First-principles data

Ag₄Zn₅ intermetallic [I4/mmm], (100)-oriented surface, 4.1 Å thin film by PBEsol -> N(E) within ~0.2 eV of E_F 0.497 states/eV per atom
LaIrSbO [P4/nmm], (100)-oriented surface, 8.4 Å thin film by HSEsol+SOC -> N(E) within ~0.2 eV of E_F 0.183 states/eV per atom
Ba₃Pd₂Ge₄ (barium palladium germanide) [C2/m] by HSE06 -> N(E) within ~0.2 eV of E_F 0.397 states/eV per atom
ZrCoNiZn intermetallic [F4̄3m], (110)-oriented surface, 4.2 Å thin film by r2SCAN (remark: doubtful) -> N(E) within ~0.2 eV of E_F 0.630 states/eV per atom
Mg₄HfAg₅ intermetallic [P4/mmm], (110)-oriented surface, 9.0 Å thin film by r2SCAN -> N(E) within ~0.2 eV of E_F 0.559 states/eV per atom
Au₂AgZn₄ intermetallic [R3̄m], (0001)-oriented surface, 13.8 Å thin film by r²SCAN+SOC -> N(E) within ~0.2 eV of E_F 0.271 states/eV per atom
Nb4W3Mo2 [P-3m1] by r²SCAN+SOC -> N(E) within ~0.2 eV of E_F 0.517 states/eV per atom
Ti₃Se₂ (titanium selenide) [I4/mmm], freestanding sheet, 1-layer slab by HSE06+D3(BJ) -> N(E) within ~0.2 eV of E_F 0.274 states/eV per atom
CoPt₂Ni intermetallic [R3̄m] by vdW-DF-cx -> N(E) within ~0.2 eV of E_F 1.175 states/eV per atom, average Fermi velocity 3.457 10⁵ m/s, spin polarization near the Fermi level -63.54 %, max. atomic spin moment m_s 1.885 Bohr magnetons
SrY₃In₂ intermetallic [Pmc2₁], (110)-oriented surface, 4.7 Å thin film by PBEsol -> N(E) within ~0.2 eV of E_F 1.236 states/eV per atom
Zr4GeC2S [P-6m2] by r²SCAN+D3(BJ) -> N(E) within ~0.2 eV of E_F 0.361 states/eV per atom
NbNi₃ intermetallic, (0001) surface slab, ~13 Å thick, outermost Nb replaced by V by HSE06 -> N(E) within ~0.2 eV of E_F 0.178 states/eV per atom, spin polarization near the Fermi level 4.72 %, max. atomic spin moment m_s 2.217 Bohr magnetons
HfZrAg [I4mm], (100) surface, 6.4 Å film by LDA -> N(E) within ~0.2 eV of E_F 1.346 states/eV per atom
PtAuAg₂ intermetallic [P6̄m2], (112̄0)-oriented surface, 4.2 Å thin film by PBEsol (remark: doubtful) -> N(E) within ~0.2 eV of E_F 0.617 states/eV per atom
Co₅GeSi₄ [P4/m], (110)-oriented surface, 13.6 Å thin film by HSE06 -> N(E) within ~0.2 eV of E_F 0.194 states/eV per atom
Ag₃ZnAl₆ intermetallic [P3̄m1] by PBEsol -> N(E) within ~0.2 eV of E_F 0.311 states/eV per atom
Mg₂Pd₂Ga₃ intermetallic [C2/m], (001)-oriented surface, 18.6 Å thin film by PBEsol -> N(E) within ~0.2 eV of E_F 0.342 states/eV per atom
Sc3Pd2Cu [P4/mmm], (110) surface, 6.9 Å film by PBEsol -> N(E) within ~0.2 eV of E_F 0.814 states/eV per atom
In₂GeSTe₂ [I4mm], (110)-oriented surface, 11.8 Å thin film by MS0 (remark: doubtful) -> N(E) within ~0.2 eV of E_F 0.286 states/eV per atom
TiNiGa [P-62m], (10-10) surface, 17.4 Å film by r2SCAN -> N(E) within ~0.2 eV of E_F 0.635 states/eV per atom
AuAg4In [P3m1], (11-20) surface, 8.9 Å film by HSE06 (remark: doubtful) -> N(E) within ~0.2 eV of E_F 0.315 states/eV per atom
Ga2Sn2Bi [P4/mbm] by HSE06 -> N(E) within ~0.2 eV of E_F 0.420 states/eV per atom
MgHfZrAg intermetallic, (110) surface slab, slab thickness of about 9 Å by HSE06 -> N(E) within ~0.2 eV of E_F 0.669 states/eV per atom
Hf₄SnGe (hafnium tin germanide) [P4/mcc], (101)-oriented surface, 6.3 Å thin film by HSE06 -> N(E) within ~0.2 eV of E_F 0.450 states/eV per atom
Ti₅In intermetallic [Amm2], (010)-oriented surface, 5.9 Å thin film by PBEsol (remark: doubtful: the cells may differ in a second way, such as a distortion that only some of them made, so their differences needn't come from the stated change) -> N(E) within ~0.2 eV of E_F 1.545 states/eV per atom
HfRuSi [Pnma], (100) surface, 6.4 Å film by PBEsol -> N(E) within ~0.2 eV of E_F 0.987 states/eV per atom
MgCu₅ intermetallic [C2/m], (100)-oriented surface, 15.5 Å thin film by WC -> N(E) within ~0.2 eV of E_F 0.291 states/eV per atom
Au2Ga2Sb [P63/mmc], (0001) surface, 19.2 Å film by HISS+SOC (remark: doubtful) -> N(E) within ~0.2 eV of E_F 0.226 states/eV per atom
Mg2CuNiGe2 [Ibam], (010) surface, 6.2 Å film by OFR2 -> N(E) within ~0.2 eV of E_F 0.673 states/eV per atom
Pd₃AsSe [C2/m], (001)-oriented surface, 12.8 Å thin film by OFR2 -> N(E) within ~0.2 eV of E_F 0.618 states/eV per atom
Y₂IrNi intermetallic [P2₁/m], (100)-oriented surface, 15.6 Å thin film by LDA -> N(E) within ~0.2 eV of E_F 0.609 states/eV per atom
Au₃Cu intermetallic [Pmmn], (100)-oriented surface, 11.6 Å thin film by r²SCAN+SOC (remark: doubtful) -> N(E) within ~0.2 eV of E_F 0.306 states/eV per atom